{"compound": "Al5 Co2 Th1 (103) surface", "space_group": "Immm, orthorhombic", "system": "non-spin-polarized", "method": "r2SCAN", "WF [eV]": 4.18}
{"compound": "Al1 Fe2 Pt3", "space_group": "Cmmm, orthorhombic", "method": "r2SCAN", "average volume per atom [Å³ per atom]": 14.1}